DFT results

Al4C2SeS (space group I-4) by r2SCAN -> polaron mass for holes 1.0 m₀
Mg3PdO2(BO3)2 (space group C2/m, monoclinic) by r2SCAN -> polaron mass for holes 2.8 m₀